DFT results

* Na2Te2O5 in C2/c: DFT-HSE06 formation enthalpy -1.3 eV/atom
* BaAgP in P63/mmc, (10-12) surface: DFT-r2SCAN specific surface energy 0.7 J/m2